DFT results

Crystal  Space group  System  Theory  Result  measured
B2NSb  I-42d  -  HSE  computed smallest direct gap 2.561 eV  -
AuPdZn  I4mm  +2.25% equibiaxial strain in (001), other strain components zero  MS-PBEl  density of states within about 0.2 eV of the Fermi level 0.301 states/eV per atom; mean Fermi velocity 8.763 10⁵ m/s; energy relative to the unstrained cell 13.73 meV/atom; mean in-plane stress, positive in tension 6.355 GPa  -
Ga4SrZn  P6/mmm  -  PET-OMAD-S (machine-learned potential)  energy of formation -0.26 eV per atom  -
La2Ir2Ag  Immm  -  GGA-PBEsol  density of states within about 0.2 eV of the Fermi level 0.682 states/eV per atom; Drude plasma energy (mean over directions) 3.834 eV; resistivity times mean free path, ρλ (mean over directions) 16.37 10⁻¹⁶ Ω m²  -
Rh2Cu  I4/mmm  -  GGA-PBEsol  resistivity times mean free path, ρλ (in the basal plane) 5.030 10⁻¹⁶ Ω m²; resistivity times mean free path, ρλ (along c) 5.357 10⁻¹⁶ Ω m²  -
ordered RbMg0.5Hg0.5F3  Fm-3m  -  HSE  computed smallest direct gap 4.933 eV  -
MgPb3SnTe5  R3m  -  GGA-PBEsol  volume 31.4 Å³ per atom  -
In2La  Fd-3m  -  PET-OMat-S (machine-learned potential)  volume 27.9 Å³ per atom  -
Bi2S3  R-3c  -  optPBE-vdW  computed band gap 1.11 eV  Bi2S3 (Pnma): band gap = 1.3 eV (298 K)
Ca4FeN2NiPt2  I4/mmm  biaxial ε∥ = -1.6%, (001) plane  MACE-MPA-0 (machine-learned potential)  lowest optical phonon at the zone centre (negative if imaginary) 41.07 cm⁻¹  -
rock-salt GaN  Fm-3m  -  GGA-PBEsol  energy relative to the wurtzite structure 428.1 meV/atom  -
As2In5NP2  R3m  under 4 GPa  HSEsol  computed band gap 0.00 eV  -